Calculated properties

| Crystal | Space group | Method | Result |
|---|---|---|---|
| MgFeInO4 | Imma, orthorhombic | r²SCAN+U | single-crystal elastic constant C44 90.0 GPa; single-crystal elastic constant C55 80.7 GPa; single-crystal elastic constant C66 61.2 GPa |
| C6H5IN2O2 | P-1 | r²SCAN+rVV10 | single-crystal elastic constant C45 6.1 GPa; single-crystal elastic constant C46 -2.0 GPa; single-crystal elastic constant C56 -4.8 GPa |